DFT results

Within r2SCAN+U, CsCeMo2O8 [P-3m1] is found to have a shortest Mo–O bond length of 1.72 Å, a shortest Ce–O bond length of 2.37 Å and a shortest Cs–O bond length of 3.26 Å.
CrNi15Sn4 [No. 123] was studied in r2SCAN, where its shortest Cr–Ni bond length equals 2.47 Å, its shortest Ni–Ni bond length equals 2.47 Å and its shortest Ni–Sn bond length equals 2.59 Å.
Within r2SCAN, LaNiP [No. 187] is found to have a shortest Ni–P bond length of 2.32 Å and a shortest La–Ni bond length of 3.10 Å.
Ba2IrNiO6 [No. 225] was studied in r2SCAN+U, where its shortest Ir–O bond length equals 1.94 Å, its shortest Ni–O bond length equals 2.09 Å and its shortest Ba–O bond length equals 2.85 Å.
SrCaLa2 [R3m] was studied in r2SCAN, where its shortest La–La bond length equals 3.73 Å, its shortest Ca–Ca bond length equals 3.96 Å and its shortest Sr–Sr bond length equals 3.96 Å.
K6NiO8Si2 [No. 2] was studied in r2SCAN+U, where its shortest Si–O bond length equals 1.62 Å, its shortest Ni–O bond length equals 1.90 Å and its shortest K–O bond length equals 2.60 Å.
Ni5SbSc12 [No. 71] was studied in r2SCAN, where its shortest Ni–Ni bond length equals 2.40 Å, its shortest Sc–Ni bond length equals 2.44 Å and its shortest Sc–Sb bond length equals 3.10 Å.
Hf2NiPt [No. 11] was studied in r2SCAN, where its shortest Hf–Ni bond length equals 2.68 Å and its shortest Hf–Pt bond length equals 2.73 Å.